Crystal  Symmetry  Case  Method  Result
TiNb2Si6  C222  -  DFT-r2SCAN  a-axis length 4.759 Å; b lattice parameter 8.280 Å; c lattice constant 6.567 Å
Al4CuPtEu2  Pm, No. 6  -  DFT-PBEsol  a-axis length 4.147 Å; b lattice parameter 7.061 Å; c lattice constant 5.742 Å; ρ 7.101 g/cm^3; mean nearest-neighbor separation 2.624 Å; average distance from Pt to its 6 nearest neighbors 2.564 Å
melilite-type FeBa2Ge2O7  -  aluminum dopant on a germanium site, on 1 of 8 sublattice sites  DFT-r2SCAN  a-axis length 8.435 Å; c lattice constant 5.521 Å; average bond length at the dopant site (4 nearest neighbors) 1.766 Å; change in cell volume per atom -1.068 %
MnTi4Se8  I-4m2, No. 119  -  DFT-PBEsol  a-axis length 7.329 Å; c lattice constant 10.37 Å
SiO2  P2_1/c, No. 14  germanium dopant on a silicon site (site 3 of 4), on 1 of 16 sublattice sites  DFT-r2SCAN  a-axis length 8.832 Å; b lattice parameter 7.924 Å; c lattice constant 8.833 Å; average bond length at the dopant site (4 nearest neighbors) 1.729 Å; change in cell volume per atom 0.329 %
wurtzite CdS  P63mc  I substituting for S, 1 in 24  DFT-r2SCAN  a-axis length 4.193 Å; c lattice constant 6.836 Å; average bond length at the dopant site (4 nearest neighbors) 3.000 Å; change in cell volume per atom 2.446 %
wurtzite GaAs  P63mc  Cu substituting for Ga, 1 in 18  DFT-r2SCAN  a-axis length 3.974 Å; c lattice constant 6.594 Å; average bond length at the dopant site (4 nearest neighbors) 2.366 Å; change in cell volume per atom -0.841 %
CoIr2Ru  I-4m2, No. 119  -  DFT-PBEsol  a-axis length 3.712 Å; c lattice constant 7.509 Å
SrCa3Ag4  Pmm2  Zn substituting for Ag (next to 2 Ag, 6 Ca and 1 Sr), 1 in 16  DFT-r2SCAN  a-axis length 4.202 Å; b lattice parameter 4.636 Å; c lattice constant 11.50 Å; average bond length at the dopant site (9 nearest neighbors) 3.119 Å; change in cell volume per atom -0.058 %
TiMnF6  R-3, No. 148  -  DFT-r2SCAN  a-axis length 5.261 Å; c lattice constant 13.82 Å
Al8RhY2  P4/mmm, No. 123  -  DFT-r2SCAN  a-axis length 4.262 Å; c lattice constant 11.15 Å
Al3Mg2B10  P6/mmm, No. 191  phosphorus dopant on a boron site (site 2 of 3), 2.5% P substitution  DFT-r2SCAN  a-axis length 3.036 Å; c lattice constant 16.82 Å; average bond length at the dopant site (3 nearest neighbors) 1.865 Å; change in cell volume per atom 1.838 %
Ga8P3As5  Cm, No. 8  selenium dopant on a phosphorus site (site 3 of 3), on 1 of 6 sublattice sites  DFT-r2SCAN  a-axis length 25.95 Å; b lattice parameter 3.997 Å; c lattice constant 6.885 Å; average bond length at the dopant site (4 nearest neighbors) 2.556 Å; change in cell volume per atom 2.078 %
Al3Cu2Ag3  R3m, No. 160  gallium dopant on an aluminum site (next to 9 Al and 3 Cu), on 1 of 12 sublattice sites  DFT-r2SCAN  a-axis length 2.847 Å; c lattice constant 52.51 Å; average bond length at the dopant site (12 nearest neighbors) 2.762 Å; change in cell volume per atom 0.041 %
Ga3Nb4Ta  I4/mcm, No. 140  -  DFT-r2SCAN  a-axis length 10.27 Å; c lattice constant 5.104 Å; ρ 9.401 g/cm^3; mean nearest-neighbor separation 2.678 Å; shortest interatomic distance 2.552 Å
Ga6PdRu5  C2/m, No. 12  cadmium dopant on a gallium site (next to 6 Ga, 1 Pd and 7 Ru), on 1 of 12 sublattice sites  DFT-r2SCAN  a-axis length 7.418 Å; b lattice parameter 12.80 Å; c lattice constant 4.281 Å; average bond length at the dopant site (14 nearest neighbors) 2.827 Å; change in cell volume per atom 1.850 %
Mn2SCl2  C2/m  -  r²SCAN+rVV10  a-axis length 6.305 Å; b lattice parameter 3.655 Å; c lattice constant 8.786 Å
In2AlBP4  Amm2  Pb substituting for Al, 1 in 4  DFT-r2SCAN  a-axis length 3.862 Å; b lattice parameter 7.818 Å; c lattice constant 11.13 Å; average bond length at the dopant site (4 nearest neighbors) 2.624 Å; change in cell volume per atom 2.458 %
2H-TaS2  P63/mmc  Mg substituting for Ta, 1 in 8  r²SCAN+D3(BJ)  a-axis length 3.347 Å; c lattice constant 12.06 Å; average bond length at the dopant site (6 nearest neighbors) 2.543 Å; change in cell volume per atom 1.302 %
CoRuY2  P4/mmm, No. 123  nickel dopant on a ruthenium site, on 1 of 8 sublattice sites  DFT-r2SCAN  a-axis length 4.756 Å; c lattice constant 3.362 Å; average bond length at the dopant site (8 nearest neighbors) 2.919 Å; change in cell volume per atom -0.154 %
Al3RhHf2  R-3m, No. 166  -  DFT-r2SCAN  a-axis length 5.252 Å; c lattice constant 12.54 Å
PdPtSi  P4/nmm, No. 129  -  DFT-r2SCAN  a-axis length 3.815 Å; c lattice constant 6.206 Å
CoRu3GeSi3  R3  -  DFT-PBEsol  a-axis length 6.565 Å; c lattice constant 8.183 Å; ρ 8.464 g/cm^3; mean nearest-neighbor separation 2.372 Å; average distance from Ru to its 13 nearest neighbors 2.677 Å
AuCu2Y3  P4/mmm, No. 123  -  DFT-r2SCAN  a-axis length 3.517 Å; c lattice constant 10.46 Å; ρ 7.579 g/cm^3; mean nearest-neighbor separation 3.026 Å; average distance from Au to its 8 nearest neighbors 3.079 Å
BiSb3Te3  C2/m, No. 12  -  r²SCAN+D3(BJ)  a-axis length 7.512 Å; b lattice parameter 4.338 Å; c lattice constant 28.33 Å
CuPt2Y  I4/mmm, No. 139  lutetium dopant on an yttrium site, on 1 of 8 sublattice sites  DFT-r2SCAN  a-axis length 4.132 Å; c lattice constant 7.893 Å; average bond length at the dopant site (12 nearest neighbors) 2.854 Å; change in cell volume per atom -0.451 %
fcc Co  -  substitutional tungsten, on 1 of 27 sublattice sites  DFT-r2SCAN  a-axis length 3.531 Å; average bond length at the dopant site (12 nearest neighbors) 2.529 Å; change in cell volume per atom 1.632 %
TaTe4  C2/c, No. 15  rhenium dopant on a tantalum site, on 1 of 6 sublattice sites  DFT-PBEsol  a-axis length 9.249 Å; b lattice parameter 9.198 Å; c lattice constant 6.788 Å; average bond length at the dopant site (8 nearest neighbors) 2.803 Å; change in cell volume per atom 0.421 %
Nb2Ba3O7  I4/mmm, No. 139  -  DFT-r2SCAN  a-axis length 4.095 Å; c lattice constant 21.64 Å
Nb2CN  P-6m2  O substituting for N (site 2 of 2), 1 in 12  DFT-r2SCAN  a-axis length 3.003 Å; c lattice constant 17.23 Å; average bond length at the dopant site (6 nearest neighbors) 2.274 Å; change in cell volume per atom 0.120 %
SrAg2SiTe4  I222  In substituting for Si, 1 in 4  DFT-r2SCAN  a-axis length 7.555 Å; b lattice parameter 7.754 Å; c lattice constant 8.528 Å; average bond length at the dopant site (4 nearest neighbors) 2.759 Å; change in cell volume per atom 0.684 %
Ga2LaGe2  P-3m1, No. 164  -  DFT-r2SCAN  a-axis length 4.396 Å; c lattice constant 6.812 Å